Calculated properties

A Cl atom (bonded to Si of the surface) of reacted atomic Cl (bonded to the surface, from which CH3 came loose) on amorphous SiO2 with 4.1 Si-CH3 per nm² (coverage 0.69 per nm²) was studied in r2SCAN on r2SCAN+rVV10 geometries (remark: one small patch, and a learned potential made the glass; other products may be lower), where its Cl Bader charge (ground state) equals -0.76 e, its net Bader charge of the core-ionized chlorine atom, core-hole charge included equals 0.03 e and its ΔN_Bader of the adsorbate (core-hole state minus ground state, overestimates charge transfer) equals 0.20.

Within r2SCAN on r2SCAN+rVV10 geometries, a Cl atom (bonded to Si; accepting an H bond from N) of intact adsorbed SiH2Cl2 on amorphous Si3N4 slab terminated by NH2 (4.3 nm⁻²) and NH (4.3 nm⁻²) (adsorbed at a surface density of 0.86 × 10¹⁴ per cm²) (remark: one small patch, and a learned potential made the glass; the surface is metastable, as it has a lower form) is found to have a Cl Bader charge (ground state) of -0.78 e, a net Bader charge of the core-ionized chlorine atom, core-hole charge included of 0.00 e and a ΔN_Bader of the adsorbate (core-hole state minus ground state, overestimates charge transfer) of 0.12.

Within r2SCAN on r2SCAN+rVV10 geometries, a Cl atom (bonded to Zr, and to Hf of the surface; Cl-Zr 2.66 Å, Cl-surface Hf 2.68 Å) of intact adsorbed ZrCl4 on amorphous HfO2 with 6.7 OH per nm² (coverage 0.84 per nm²) (remark: one small patch, and a learned potential made the glass; a bond of the surface opens) is found to have a Cl Bader charge (ground state) of -0.71 e, a net Bader charge of the core-ionized chlorine atom, core-hole charge included of 0.02 e and a ΔN_Bader of the adsorbate (core-hole state minus ground state, overestimates charge transfer) of 0.24.

A Cl atom (in ClSi; bonded to Si; one of 2 alike) of reacted Si2Cl6 (split into 2 × ClSi (on Mo) and 4 × Cl (on Mo)) on clean Mo(110) surface (adsorbed at a surface density of 0.89 × 10¹⁴ per cm²) was studied in r2SCAN on r2SCAN+rVV10 geometries (remark: other products may be lower), where its Cl Bader charge (ground state) equals -0.75 e, its net Bader charge of the core-ionized chlorine atom, core-hole charge included equals -0.08 e, its ΔN_Bader of the adsorbate (core-hole state minus ground state, overestimates charge transfer) equals 0.94 and its highest minus lowest initial-state Cl 2p3/2 core-level shift (CLS) among like atoms equals 0.11 eV.

Within r2SCAN on r2SCAN+rVV10 geometries, a surface Cl atom (bonded to Si of the adsorbate; 3.6 Å above the adsorbate-free surface's top heavy atom) beside reacted Si2H6 (split into ClH3Si (with Cl from the slab, with no bond to the surface) and SiH3 (on Si)) on Cl–Si(100)(2×1) with one Si–Cl bond per dimer atom (adsorbed at a surface density of 0.85 × 10¹⁴ per cm²) (remark: other products may be lower) is found to have a Cl Bader charge (ground state) of -0.77 e and a net Bader charge of the core-ionized chlorine atom, core-hole charge included of 0.04 e.

A substitutional Cl impurity at the O site neighboring a substitutional Ge impurity at the Al site (ClO–GeAl) in corundum (Al2O3) (charge 0, atom: Cl with 3 Al at 2.13 to 2.24 Å, 1 Ge at 2.46 Å and 5 O at 2.70 to 2.74 Å, part of the defect) was studied in DFT (r2SCAN), where its net Bader charge on Cl in the ground state equals -0.88 e.

Within r2SCAN on r2SCAN+rVV10 geometries, a Cl atom (bonded to Si) of intact adsorbed SiCl2 on (2×2)-O/Ru(0001) (0.25 ML, hcp hollow) (adsorbed at a surface density of 0.99 × 10¹⁴ per cm²) (remark: a bond of the surface opens) is found to have a Cl Bader charge (ground state) of -0.74 e, a net Bader charge of the core-ionized chlorine atom, core-hole charge included of -0.04 e and a ΔN_Bader of the adsorbate (core-hole state minus ground state, overestimates charge transfer) of 0.65.

Within r2SCAN on r2SCAN+rVV10 geometries, a Cl atom (in a molecule with no bond to the surface; accepting 2 H bonds from O) of intact adsorbed SiMe3Cl on am-InGaZnO4 with a surface OH concentration of 6.9 per nm² (adsorbed at a surface density of 0.86 × 10¹⁴ per cm²) (remark: one small patch, and a learned potential made the glass; the surface is metastable, as it has a lower form; partly dissociated, with a bond stretched by over 18%; at best metastable, as a reacted form is lower) is found to have a Cl Bader charge (ground state) of -0.74 e, a net Bader charge of the core-ionized chlorine atom, core-hole charge included of 0.02 e and a ΔN_Bader of the adsorbate (core-hole state minus ground state, overestimates charge transfer) of 0.15.

A Cl atom (bonded to Zr; one of 2 alike) of intact adsorbed ZrCl4 on Ir(111) slab with a p(2×2) array of O adatoms in threefold fcc positions (¼ monolayer) (adsorbed at a surface density of 0.98 × 10¹⁴ per cm²) was studied in r2SCAN on r2SCAN+rVV10 geometries, where its Cl Bader charge (ground state) equals -0.59 e, its net Bader charge of the core-ionized chlorine atom, core-hole charge included equals 0.04 e, its ΔN_Bader of the adsorbate (core-hole state minus ground state, overestimates charge transfer) equals 0.53 and its highest minus lowest initial-state Cl 2p3/2 core-level shift (CLS) among like atoms equals 0.07 eV.

Within r2SCAN on r2SCAN+rVV10 geometries, a Cl atom (bonded to W, and to Ru of the surface; one of 4 alike) of intact adsorbed WCl5 on bare RuAl(110) (coverage 1.00 per nm²) (remark: at best metastable, as a reacted form is lower; may include a change of magnetic state) is found to have a net Bader charge of the core-ionized chlorine atom, core-hole charge included of -0.02 e and a ΔN_Bader of the adsorbate (core-hole state minus ground state, overestimates charge transfer) of 0.72.